Simulation summary

We ran HSE06 on Ta substituting for Hf paired with Ba substituting for Hf (Ta_Hf–Ba_Hf) in monoclinic HfO2 (lowest-energy configuration for each charge state) (remark: not checked against measurements) and found that its change in formation energy at a hydrostatic volume change of -1.5% (charge -1, Fermi level at the valence band top) is 316 meV, its change in formation energy at a hydrostatic volume change of +1.5% (charge -1, Fermi level at the valence band top) is -338 meV, its change in formation energy at -2% biaxial strain in the (001) plane (charge -1, Fermi level at the valence band top) is 603 meV, its change in formation energy at +2% biaxial strain in the (001) plane (charge -1, Fermi level at the valence band top) is -667 meV, its change in formation energy at -1% strain under uniaxial stress along [100] (charge -1, Fermi level at the valence band top) is 140 meV and its change in formation energy at +1% strain under uniaxial stress along [100] (charge -1, Fermi level at the valence band top) is -153 meV.
When Fe on Ga's site next to Zr on Ga's site in β-Ga2O3 (C2/m) (in its lowest form at each charge) is calculated with HSE06 (remark: the supercell may bias an open shell's anisotropy; not checked against measurements), the change in formation energy at a hydrostatic volume change of -1.5% (charge 0) is 220 meV, the change in formation energy at a hydrostatic volume change of +1.5% (charge 0) is -216 meV, the change in formation energy at -2% biaxial strain in the (001) plane (charge 0) is 347 meV, the change in formation energy at +2% biaxial strain in the (001) plane (charge 0) is -386 meV, the change in formation energy at -1% strain under uniaxial stress along [100] (charge 0) is 45 meV and the change in formation energy at +1% strain under uniaxial stress along [100] (charge 0) is -44 meV.
We ran HSE06 on N substituting for O paired with Ge substituting for In (N_O–Ge_In) in bixbyite In2O3 (lowest-energy configuration for each charge state) (remark: not checked against measurements) and found that its change in formation energy at a hydrostatic volume change of -1.5% (charge 0) is -146 meV, its change in formation energy at a hydrostatic volume change of +1.5% (charge 0) is 138 meV, its change in formation energy at -2% biaxial strain in the (001) plane in the most favourable orientation (charge 0) is -200 meV, its change in formation energy at +2% biaxial strain in the (001) plane in the most favourable orientation (charge 0) is 188 meV, its change in formation energy at -1% strain under uniaxial stress along [110] in the most favourable orientation (charge 0) is -49 meV and its change in formation energy at +1% strain under uniaxial stress along [110] in the most favourable orientation (charge 0) is 13 meV.
We ran HSE06 on a Pd substitutional (Pd_C) in C (No. 227) (lowest-energy configuration for each charge state) and found that its change in formation energy at a hydrostatic volume change of -1.5% (charge -1, Fermi level at the valence band top) is 593 meV, its change in formation energy at a hydrostatic volume change of +1.5% (charge -1, Fermi level at the valence band top) is -578 meV, its change in formation energy at -2% biaxial strain in the (001) plane in the most favourable orientation (charge -1, Fermi level at the valence band top) is 1248 meV, its change in formation energy at +2% biaxial strain in the (001) plane in the most favourable orientation (charge -1, Fermi level at the valence band top) is -1607 meV, its change in formation energy at -1% strain under uniaxial stress along [110] in the most favourable orientation (charge -1, Fermi level at the valence band top) is 287 meV and its change in formation energy at +1% strain under uniaxial stress along [110] in the most favourable orientation (charge -1, Fermi level at the valence band top) is -403 meV.
When a native C interstitial paired with P substituting for Si (C_i–P_Si) in 4H-SiC (lowest-energy configuration for each charge state) is calculated with HSE06 (remark: not checked against measurements), the change in formation energy at a hydrostatic volume change of -1.5% (charge 0) is 211 meV, the change in formation energy at a hydrostatic volume change of +1.5% (charge 0) is -206 meV, the change in formation energy at -2% biaxial strain in the (001) plane (charge 0) is 720 meV, the change in formation energy at +2% biaxial strain in the (001) plane (charge 0) is -729 meV, the change in formation energy at -1% strain under uniaxial stress along [100] in the most favourable orientation (charge 0) is -26 meV and the change in formation energy at +1% strain under uniaxial stress along [100] in the most favourable orientation (charge 0) is -234 meV.
We ran HSE06 on Zr substituting for Al paired with Zn substituting for Al (Zr_Al–Zn_Al) in sapphire (Al2O3) (lowest-energy configuration for each charge state) (remark: the supercell may bias an open shell's anisotropy; not checked against measurements) and found that its change in formation energy at a hydrostatic volume change of -1.5% (charge -1, Fermi level at the valence band top) is 439 meV, its change in formation energy at a hydrostatic volume change of +1.5% (charge -1, Fermi level at the valence band top) is -429 meV, its change in formation energy at -2% biaxial strain in the (001) plane (charge -1, Fermi level at the valence band top) is 903 meV, its change in formation energy at +2% biaxial strain in the (001) plane (charge -1, Fermi level at the valence band top) is -1111 meV, its change in formation energy at -1% strain under uniaxial stress along [100] in the most favourable orientation (charge -1, Fermi level at the valence band top) is 140 meV and its change in formation energy at +1% strain under uniaxial stress along [100] in the most favourable orientation (charge -1, Fermi level at the valence band top) is -223 meV.
When a vacancy on the N sublattice paired with Ca substituting for Ga (V_N–Ca_Ga) in wurtzite GaN (lowest-energy configuration for each charge state) is calculated with HSE06 (remark: not checked against measurements), the change in formation energy at a hydrostatic volume change of -1.5% (charge +2, Fermi level at the valence band top) is 270 meV, the change in formation energy at a hydrostatic volume change of +1.5% (charge +2, Fermi level at the valence band top) is -276 meV, the change in formation energy at -2% biaxial strain in the (001) plane (charge +2, Fermi level at the valence band top) is 704 meV, the change in formation energy at +2% biaxial strain in the (001) plane (charge +2, Fermi level at the valence band top) is -538 meV, the change in formation energy at -1% strain under uniaxial stress along [100] in the most favourable orientation (charge +2, Fermi level at the valence band top) is 194 meV and the change in formation energy at +1% strain under uniaxial stress along [100] in the most favourable orientation (charge +2, Fermi level at the valence band top) is -73 meV.
We ran HSE06 on Ga substituting for Zr paired with Ga substituting for Zr (Ga_Zr–Ga_Zr) in m-ZrO2 (lowest-energy configuration for each charge state) (remark: not checked against measurements) and found that its change in formation energy at a hydrostatic volume change of -1.5% (charge 0) is -26 meV, its change in formation energy at a hydrostatic volume change of +1.5% (charge 0) is 22 meV, its change in formation energy at -2% biaxial strain in the (001) plane (charge 0) is -433 meV, its change in formation energy at +2% biaxial strain in the (001) plane (charge 0) is 216 meV, its change in formation energy at -1% strain under uniaxial stress along [100] (charge 0) is -46 meV and its change in formation energy at +1% strain under uniaxial stress along [100] (charge 0) is 39 meV.
We ran HSE06 on Ag substituting for Ga (Ag_Ga) in zinc-blende GaP (No. 216) (lowest-energy configuration for each charge state) (remark: the spin is unsure; not checked against measurements) and found that its change in formation energy at a hydrostatic volume change of -1.5% (charge 0) is 38 meV, its change in formation energy at a hydrostatic volume change of +1.5% (charge 0) is -39 meV, its change in formation energy at -2% biaxial strain in the (001) plane in the most favourable orientation (charge 0) is -98 meV, its change in formation energy at +2% biaxial strain in the (001) plane in the most favourable orientation (charge 0) is -139 meV, its change in formation energy at -1% strain under uniaxial stress along [110] in the most favourable orientation (charge 0) is -10 meV and its change in formation energy at +1% strain under uniaxial stress along [110] in the most favourable orientation (charge 0) is -69 meV.
We ran HSE06 on N substituting for O paired with Ga substituting for Hf (N_O–Ga_Hf) in ordered Hf0.5Zr0.5O2 (No. 7) (alloy with ordered site occupancies, energetically preferred defect structure taken separately for each charge) (remark: the supercell may bias an open shell's anisotropy; not checked against measurements) and found that its change in formation energy at a hydrostatic volume change of -1.5% (charge +1, Fermi level at the valence band top) is 57 meV, its change in formation energy at a hydrostatic volume change of +1.5% (charge +1, Fermi level at the valence band top) is -80 meV, its change in formation energy at -2% biaxial strain in the (001) plane (charge +1, Fermi level at the valence band top) is 12 meV, its change in formation energy at +2% biaxial strain in the (001) plane (charge +1, Fermi level at the valence band top) is -126 meV, its change in formation energy at -1% strain under uniaxial stress along [100] (charge +1, Fermi level at the valence band top) is 0 meV and its change in formation energy at +1% strain under uniaxial stress along [100] (charge +1, Fermi level at the valence band top) is -14 meV.
We ran HSE06 on F substituting for O paired with Al substituting for Si (F_O–Al_Si) in Si2N2O (No. 36) (lowest-energy configuration for each charge state) (remark: the pair may not be bound; not checked against measurements) and found that its change in formation energy at a hydrostatic volume change of -1.5% (charge -2, Fermi level at the valence band top) is 110 meV, its change in formation energy at a hydrostatic volume change of +1.5% (charge -2, Fermi level at the valence band top) is -89 meV, its change in formation energy at -2% biaxial strain in the (001) plane (charge -2, Fermi level at the valence band top) is 221 meV, its change in formation energy at +2% biaxial strain in the (001) plane (charge -2, Fermi level at the valence band top) is -112 meV, its change in formation energy at -1% strain under uniaxial stress along [100] (charge -2, Fermi level at the valence band top) is 22 meV and its change in formation energy at +1% strain under uniaxial stress along [100] (charge -2, Fermi level at the valence band top) is -32 meV.
We ran HSE06 on interstitial Pt (Pt_i) in zinc-blende GaAs (lowest-energy configuration for each charge state) and found that its change in formation energy at a hydrostatic volume change of -1.5% (charge +1, Fermi level at the valence band top) is 140 meV, its change in formation energy at a hydrostatic volume change of +1.5% (charge +1, Fermi level at the valence band top) is -134 meV, its change in formation energy at -2% biaxial strain in the (001) plane in the most favourable orientation (charge +1, Fermi level at the valence band top) is 252 meV, its change in formation energy at +2% biaxial strain in the (001) plane in the most favourable orientation (charge +1, Fermi level at the valence band top) is -129 meV, its change in formation energy at -1% strain under uniaxial stress along [110] in the most favourable orientation (charge +1, Fermi level at the valence band top) is 85 meV and its change in formation energy at +1% strain under uniaxial stress along [110] in the most favourable orientation (charge +1, Fermi level at the valence band top) is -45 meV.
We ran HSE06 on a vacancy on the Si sublattice paired with Ti substituting for Hf (V_Si–Ti_Hf) in HfSiO4 (No. 141) (lowest-energy configuration for each charge state) (remark: the supercell may bias an open shell's anisotropy; not checked against measurements) and found that its change in formation energy at a hydrostatic volume change of -1.5% (charge -3, Fermi level at the valence band top) is 132 meV, its change in formation energy at a hydrostatic volume change of +1.5% (charge -3, Fermi level at the valence band top) is -180 meV, its change in formation energy at -2% biaxial strain in the (001) plane (charge -3, Fermi level at the valence band top) is 12 meV, its change in formation energy at +2% biaxial strain in the (001) plane (charge -3, Fermi level at the valence band top) is -252 meV, its change in formation energy at -1% strain under uniaxial stress along [100] in the most favourable orientation (charge -3, Fermi level at the valence band top) is 9 meV and its change in formation energy at +1% strain under uniaxial stress along [100] in the most favourable orientation (charge -3, Fermi level at the valence band top) is -49 meV.
We ran HSE06 on Ca substituting for Al paired with Be substituting for Al (Ca_Al–Be_Al) in w-AlN (lowest-energy configuration for each charge state) (remark: not checked against measurements) and found that its change in formation energy at a hydrostatic volume change of -1.5% (charge 0) is 116 meV, its change in formation energy at a hydrostatic volume change of +1.5% (charge 0) is -130 meV, its change in formation energy at -2% biaxial strain in the (001) plane (charge 0) is 115 meV, its change in formation energy at +2% biaxial strain in the (001) plane (charge 0) is -275 meV, its change in formation energy at -1% strain under uniaxial stress along [100] in the most favourable orientation (charge 0) is -70 meV and its change in formation energy at +1% strain under uniaxial stress along [100] in the most favourable orientation (charge 0) is -110 meV.
When a vacancy on the O sublattice paired with Ga substituting for Ge (V_O–Ga_Ge) in rutile GeO2 (lowest-energy configuration for each charge state) is calculated with HSE06 (remark: not checked against measurements), the change in formation energy at a hydrostatic volume change of -1.5% (charge +1, Fermi level at the valence band top) is 88 meV, the change in formation energy at a hydrostatic volume change of +1.5% (charge +1, Fermi level at the valence band top) is -98 meV, the change in formation energy at -2% biaxial strain in the (001) plane (charge +1, Fermi level at the valence band top) is 79 meV, the change in formation energy at +2% biaxial strain in the (001) plane (charge +1, Fermi level at the valence band top) is -170 meV, the change in formation energy at -1% strain under uniaxial stress along [100] (charge +1, Fermi level at the valence band top) is 7 meV and the change in formation energy at +1% strain under uniaxial stress along [100] (charge +1, Fermi level at the valence band top) is -26 meV.
When Si on B's site next to a vacancy of B in cubic BAs (F-43m) (in its lowest form at each charge) is calculated with HSE06 (remark: not checked against measurements), the change in formation energy at a hydrostatic volume change of -1.5% (charge -2, Fermi level at the valence band top) is 148 meV, the change in formation energy at a hydrostatic volume change of +1.5% (charge -2, Fermi level at the valence band top) is -153 meV, the change in formation energy at -2% biaxial strain in the (001) plane in the most favourable orientation (charge -2, Fermi level at the valence band top) is 44 meV, the change in formation energy at +2% biaxial strain in the (001) plane in the most favourable orientation (charge -2, Fermi level at the valence band top) is -740 meV, the change in formation energy at -1% strain under uniaxial stress along [110] in the most favourable orientation (charge -2, Fermi level at the valence band top) is -81 meV and the change in formation energy at +1% strain under uniaxial stress along [110] in the most favourable orientation (charge -2, Fermi level at the valence band top) is -185 meV.
We ran HSE06 on Ta substituting for In (Ta_In) in zinc-blende InP (lowest-energy configuration for each charge state) and found that its change in formation energy at a hydrostatic volume change of -1.5% (charge 0) is -28 meV, its change in formation energy at a hydrostatic volume change of +1.5% (charge 0) is 28 meV, its change in formation energy at -2% biaxial strain in the (001) plane in the most favourable orientation (charge 0) is -43 meV, its change in formation energy at +2% biaxial strain in the (001) plane in the most favourable orientation (charge 0) is 30 meV, its change in formation energy at -1% strain under uniaxial stress along [110] in the most favourable orientation (charge 0) is -10 meV and its change in formation energy at +1% strain under uniaxial stress along [110] in the most favourable orientation (charge 0) is 8 meV.
We ran HSE06 on Pt substituting for Zn (Pt_Zn) in wurtzite ZnO (No. 186) (lowest-energy configuration for each charge state) (remark: the spin is unsure; not checked against measurements) and found that its change in formation energy at a hydrostatic volume change of -1.5% (charge +2, Fermi level at the valence band top) is 177 meV, its change in formation energy at a hydrostatic volume change of +1.5% (charge +2, Fermi level at the valence band top) is -175 meV, its change in formation energy at -2% biaxial strain in the (001) plane (charge +2, Fermi level at the valence band top) is 421 meV, its change in formation energy at +2% biaxial strain in the (001) plane (charge +2, Fermi level at the valence band top) is -435 meV, its change in formation energy at -1% strain under uniaxial stress along [100] in the most favourable orientation (charge +2, Fermi level at the valence band top) is 91 meV and its change in formation energy at +1% strain under uniaxial stress along [100] in the most favourable orientation (charge +2, Fermi level at the valence band top) is -33 meV.